r2SCAN meta-GGA gives C2 N2 Ti3 V1 [R-3m, #166] a bulk modulus of 292 GPa.
r2SCAN meta-GGA gives Ni3ScO3N [Pm-3m] a magnetic moment of 0.0 μB/atom.
r2SCAN+rVV10 predicts that B1 Sb3 Ti3 Zr2 [P6_3/mcm, #193] has a density of 7.06 g/cm³, an energy above competing phases of 133 meV/atom, a cohesive energy of 5.26 eV/atom and a states at Fermi level of 0.44 per eV per atom.
DFT (PBE) gives LaAuTe [F-43m] a formation energy of -1.0 eV/atom.
r2SCAN+rVV10 predicts that RbRuCl6 [C2/c] has a magnetic moment of 0.0 μB/atom.
DFT (PBE) predicts that YCo4As3 [P4/mmm] has a formation energy of -0.5 eV/atom.
r2SCAN meta-GGA predicts that Ga6 Mn6 Tm1 [Amm2, #38] has a density of 7.45 g/cm³ and a states at Fermi level of 0.297 per eV per atom.
r2SCAN meta-GGA gives Cs2 F6 Hg1 Pt1 [Fm-3m, #225] a calculated band gap of 2.1 eV.